Calculated properties

Nb1 S3 Te1 W1 (No. 156), biaxial ε_∥ = -0.8%, (0001) plane; PBE+D3(BJ); density of states within about 0.2 eV of the Fermi level 0.467 states/eV per atom; energy relative to the unstrained cell 2.040 meV/atom; mean in-plane stress, positive in tension -1.938 GPa
Bi1 N2 Th2 (No. 139), at 4 GPa; DFT-PBEsol; density of states within about 0.2 eV of the Fermi level 0.188 states/eV per atom